Simulation summary

crystal & space group & case & theory & remark & result \\
\hline
Ti2RuSi2 & - & (100) film, about 9 Å thick (on the ordered crystal's own axes) & HISS & - & near-Fermi-level density of states (DOS, window half-width ≈ 0.2 eV) 0.350 states/eV per atom \\
Sr$_3$Au$_4$Cu$_2$ & C2/m & zinc on the copper site (ZnCu), sublattice concentration 1/6 & BEEF-vdW & doubtful: it includes the strain energy of another functional's geometry & energy of substitution -0.28 eV \\
TaFeSi & Pnma & titanium on the tantalum site (TiTa), sublattice concentration 1/8 & r²SCAN+SOC & doubtful: it includes the strain energy of another functional's geometry & energy of substitution -0.30 eV \\
AuSnAs & C2 & (100) surface, 16.7 Å film & optB88-vdW & - & surface energy γ 0.54 J/m² \\